Calculated properties

Task: estimate the DFT-PBE result for P substituting for S in a sheet of MoSTe (25% P) (remark: doubtful).
Answer: work function 4.30 eV

Task: estimate the DFT-PBE result for a (0 1 0)-oriented RbAgHfTe₃ surface in P2₁/m, No. 11 (6.3 Å slab).
Answer: work function 4.24 eV

Q: What does DFT-PBEsol give for a (101̄1)-oriented PdIr surface in R3̄m, No. 166 (7.1 Å slab)?
A: The work function is 5.19 eV.

Task: estimate the DFT-PBE result for a (1 0 0)-oriented CaMn₂Ge₂ surface in I4/mmm, No. 139 (5.9 Å slab).
Answer: work function 3.40 eV

Task: estimate the DFT-PBEsol result for a (1 0 0)-oriented D022 VPd₃ surface in I4/mmm, No. 139 (3.8 Å slab).
Answer: work function 4.97 eV

Task: estimate the DFT-PBEsol result for a (1 0 0)-oriented TaW₂Mo₂ surface in C2/m, No. 12 (19.4 Å slab).
Answer: work function 4.43 eV

Task: estimate the DFT (LDA) result for a (1 1 0)-oriented NbNiSi surface in F4̄3m, No. 216 (5.9 Å slab).
Answer: work function 4.78 eV

Q: What does DFT-PBE give for a (0 1 0)-oriented Au₃In₂Sb surface in C2/m, No. 12 (7.9 Å slab)?
A: The work function is 4.04 eV.

Task: estimate the DFT (LDA) result for a (0001)-oriented hcp Ag surface in P6₃/mmc, No. 194 (9.5 Å slab).
Answer: work function 4.90 eV
Experiment gives Ag (Fm-3m) a work function of 4.74 eV.

Task: estimate the DFT-r2SCAN result for a (1 0 0)-oriented ZrCuSiAs surface in P4/nmm, No. 129 (7.3 Å slab).
Answer: work function 4.60 eV

Q: What does PBE+D3(BJ) give for a 2D form of TaNbS₄ in P2/m, No. 10 (2 monolayers)?
A: The work function is 5.26 eV.

Q: What does DFT-PBEsol give for a (0 0 1)-oriented FeSi-type RuSi surface in P2₁3, No. 198 (7.0 Å slab)?
A: The work function is 4.80 eV.

Task: estimate the DFT-PBEsol result for a (1 0 0)-oriented KCo₂SbAs surface in I4mm, No. 107 (5.7 Å slab).
Answer: work function 3.45 eV

Q: What does DFT-PBEsol give for the (110) surface of galena (PbS) in Fm-3m (6.3 Å film)?
A: The work function is 4.29 eV.
As measured, PbS (Fm-3m) has a work function of 4.8 eV.

Task: estimate the DFT-PBE result for the (11-20) surface of LiOsO3 in R-3c (10.2 Å film).
Answer: work function 5.30 eV

Q: What does PBE+D3(BJ) give for a 2D form of NbWMo₂S₈ in Pm, No. 6 (2 monolayers)?
A: The work function is 5.85 eV.

Q: What does DFT-r2SCAN give for a (1 1 0)-oriented α′-CoFe surface (8.0 Å slab)?
A: The work function is 4.92 eV.

Task: estimate the DFT-PBEsol result for a (0 0 1)-oriented RuNiGe₂ surface in P2₁, No. 4 (4.7 Å slab).
Answer: work function 4.79 eV

Task: estimate the DFT-PBEsol result for a (112̄0)-oriented AsP surface in R3m, No. 160 (10.9 Å slab).
Answer: work function 4.52 eV

Q: What does DFT (LDA) give for a 2D form of ZrTiTe₂P?
A: The work function is 5.23 eV.

Task: estimate the DFT-PBE result for a (0 0 1)-oriented eta-AuSn₄ surface in Ccce, No. 68 (6.6 Å slab).
Answer: work function 4.03 eV

Q: What does PW91 give for a (1 0 0)-oriented TiGeSi surface in Fdd2, No. 43 (4.9 Å slab)?
A: The work function is 4.68 eV.

Task: estimate the DFT-PBEsol result for a (1 0 0)-oriented TiGeSb surface in P4/nmm, No. 129 (7.4 Å slab).
Answer: work function 4.24 eV

Task: estimate the DFT-r2SCAN result for a (110) slab of RuNiAl₂ (thickness ~10 Å, Cu replacing the outermost Al atoms) (remark: doubtful).
Answer: work function 4.78 eV

Task: estimate the DFT-PBEsol result for a 2D form of HfSn₃Te₂S₆ (remark: doubtful).
Answer: work function 5.30 eV

Task: estimate the DFT-PBE result for a (0 1 0)-oriented C54 TiGe₂ surface (6.5 Å slab).
Answer: work function 4.55 eV

Q: What does DFT-PBEsol give for a (112̄0)-oriented Ag₂Cu₂Al surface in R3m, No. 160 (5.6 Å slab)?
A: The work function is 4.24 eV.

Q: What does DFT-PBEsol give for the (110) surface of VNiSi in F-43m (7.7 Å film)?
A: The work function is 4.87 eV.

Q: What does PBE+D3 give for the (100) surface of epsilon-Ag3Sn in Pmmn (4.8 Å film)?
A: The work function is 4.36 eV.

Task: estimate the PBE+D3(BJ) result for a sheet of VHfTaSe6 in R3 (1 layer).
Answer: work function 5.06 eV

Q: What does WC give for Ti at the Sb position (site 2 of 3) in a sheet of ScSb₃Se₂Te₄ (1 out of 6) (remark: doubtful)?
A: The work function is 4.24 eV.

Task: estimate the DFT-PBEsol result for a (0 0 1)-oriented fcc Ir surface in Fm3̄m, No. 225 (15.3 Å slab).
Answer: work function 5.66 eV
Experimentally, the (001) surface of Ir (Fm-3m) has a work function of 5.67 eV (fcc, single crystal, (001) face).